When an I<sub>S</sub> center in TiS (titanium monosulphide) [P-6m2] (1 in 27) is calculated with LDA, the N(E) within ~0.4 eV of E<sub>F</sub> is 0.388 states/eV per atom.
We ran HSE06 on an In<sub>Al</sub> center in intermetallic YZn<sub>2</sub>Al<sub>2</sub> [I4/mmm] (1 in 10) and found that its N(E) within ~0.4 eV of E<sub>F</sub> is 0.222 states/eV per atom.
When a V<sub>Al</sub><sup>0</sup> center in intermetallic TaCuAl<sub>2</sub> [P4/mmm] (32-atom cell) is calculated with r2SCAN, the N(E) within ~0.4 eV of E<sub>F</sub> is 0.314 states/eV per atom.
We ran optB88-vdW on a V<sub>Sc</sub><sup>0</sup> center in scandium thallium boride (Sc<sub>3</sub>TlB) [Pm-3m] (35-atom cell) and found that its N(E) within ~0.4 eV of E<sub>F</sub> is 1.016 states/eV per atom.
When Al substituting for Si in TaIrSi [Pnma] (1 in 8) is calculated with vdW-DF-C09, the N(E) within ~0.4 eV of E<sub>F</sub> is 0.373 states/eV per atom.
When intermetallic AlTa<sub>2</sub>W<sub>5</sub> [Pm] is calculated with HSE06, the N(E) within ~0.4 eV of E<sub>F</sub> is 0.448 states/eV per atom.
We ran r2SCAN+D3(BJ) on TiTaRu2 [Cmmm] and found that its N(E) within ~0.4 eV of E<sub>F</sub> is 0.886 states/eV per atom.
When Y<sub>4</sub>BSeS<sub>2</sub> [Cmmm] is calculated with HSE06, the N(E) within ~0.4 eV of E<sub>F</sub> is 0.219 states/eV per atom, the G<sub>Hill</sub> is 62.92 GPa, the isotropic Young's modulus in the Voigt–Reuss–Hill (VRH) scheme is 152.3 GPa, the maximum phonon frequency at Γ (simulation cell) is 460.3 cm^-1, the mixing energy relative to Y<sub>4</sub>BSe<sub>3</sub> and Y<sub>4</sub>BS<sub>3</sub> in the Cmmm structure is -22.13 meV atom⁻¹ and the VRH Poisson's ratio is 0.210.